Calculated properties

RbNaZnS2 in C2/c, copper-on-zinc substitution (Cu_Zn), 1/6 substitution; HSE06; calculated widest gap near the Fermi level 1.578 eV; calculated gap between filled and empty levels 1.566 eV; net spin moment of the cell 1 μB; largest spin moment on one atom 0.521 μB